DFT results

| Formula | Symmetry | System | Theory | Result |
|---|---|---|---|---|
| Zr$_{3}$Rh$_{2}$Ga$_{4}$ | P$\bar{6}$, hexagonal | at 4 GPa | HSE06 hybrid DFT | V/N 16.7 Å³ per atom |
| Zr$_{2}$ZnAl | Pmmm, orthorhombic | - | DFT (PBEsol) | isotropic aggregate V$_{S}$ 2.672 km/s; θ$_{D}$ from elastic constants 338.4 K |
| Sc2AuGa3 | P3m1 | - | r2SCAN meta-GGA | ΔE$_{f}$ -0.75 eV per atom |
| SrLaRu$_{2}$Si$_{2}$ | P4mm, tetragonal | - | r2SCAN+SOC | ΔE$_{f}$ -0.73 eV per atom |
| ordered Sn$_{0.5}$Ge$_{0.5}$Se | P2$_{1}$/c, monoclinic | - | r2SCAN+rVV10 | ΔE$_{f}$ -0.34 eV per atom |
| LaAgSb | P6$_{3}$/mmc, hexagonal | on the lattice of LaCuSb | HSE06 hybrid DFT | computed electronic band gap 0.00 eV |
| MnIn2SnO6 | R3 | - | DFT (PBEsol) | computed electronic band gap 0.00 eV |
| La$_{4}$Ge$_{2}$SSe | Imma, orthorhombic | Imma order with 62% unlike pairs | r2SCAN meta-GGA | density 5.782 g/cm3; average distance from each atom to its closest neighbor 3.064 Å; unit-cell edge length a 8.722 Å; unit-cell parameter b 12.31 Å; lattice constant c 8.688 Å |
| NdPd2Sn2 | I4/mmm, tetragonal | [100] axis strained by -3%, remaining dimensions unchanged | HLE17 | net magnetic moment μ 0.87 μ_B/atom |
| Ba$_{2}$CaNb$_{3}$O$_{9}$ | P$\bar{3}$m1, trigonal | - | DFT (PBEsol) | average DOS within approximately ±0.4 eV of the Fermi level 0.239 states/eV per atom |
| In2SnI6 | R3 | - | HSE06+D3 | density 4.442 g/cm3; average distance from each atom to its closest neighbor 2.823 Å; unit-cell edge length a 7.665 Å; mean In-site bond distance (CN = 4) 2.769 Å |
| ordered Cd$_{0.5}$Hg$_{0.5}$S | Pna2$_{1}$, orthorhombic | -1.5% biaxial strain in the (001) plane | mTASK | effective mass of electrons 0.16 m₀ |